According to DD-RSH-CAM, scandium incorporated on the germanium sublattice in rhombohedral GeTe (remark: a further charge may be stable; this method missed its lab check) has a most positive stable charge of 1 e and a lowest stable charge state q of 0.00 e.

At the DD-RSH-CAM level, interstitial fluorine in GaAs (remark: a lower state may be missing; this method missed its lab check) shows a most positive stable charge of 1 e and a lowest stable charge state q of -1 e.

At the HSE level, nickel incorporated on the boron sublattice in BN (F-43m) (remark: this method missed its lab check) shows a most positive stable charge of 1 e and a lowest stable charge state q of -2 e.

According to r2SCAN with HSE06 band edges, interstitial potassium in ZrSiO4 (I41/amd) (remark: a lower state may be missing; the carriers may be the host's own; a further charge may be stable) has a most positive stable charge of 1 e and a lowest stable charge state q of 0.00 e.